{"compound": "Ti on one Si site 0.3 Å below the Si-terminated C49-TiSi2(021) surface", "system": "cell axes ordered a < c < b", "method": "BEEF-vdW on rescaled rev-vdW-DF2 geometries", "remark": "the same calculation in rev-vdW-DF2 missed its lab check on pure metals; the real surface would probably be partly covered by its own adatoms", "energy to replace one silicon atom with titanium using the elemental solids as reservoirs [eV]": 0.65, "segregation energy relative to the equivalent site 5.1 Å below the surface (negative if this site is favored) [eV]": -0.57}